DFT results

r2SCAN meta-GGA run on Mn5Co2Al (113) (P4/mmm) finished: surface energy = 2.10 J/m2
r2SCAN+rVV10 run on Na2Cd3S6 (P1) finished: net magnetic moment = 0.00 μB/atom
r2SCAN meta-GGA run on Rh3Te8 (P2/m) finished: bulk modulus = 63 GPa
HSE06+D3 run on Bi2CuInO6 (P-1) finished: volume = 13.1 Å³/atom
r2SCAN+rVV10 run on LaCo2As3 (Pmmn) (remark: the magnetic order is undecided) finished: net magnetic moment = 0.14 μB/atom
r2SCAN+rVV10 run on TbInZrS5 (P-1) (remark: 4f levels left out) finished: theoretical least direct gap = 1.52 eV
r2SCAN meta-GGA run on CuMgO2 (C2/m) finished: formation energy = -1.82 eV/atom
r2SCAN meta-GGA run on Sb2TeO8 (P2_1/c), spin-unpolarized finished: theoretical least direct gap = 1.42 eV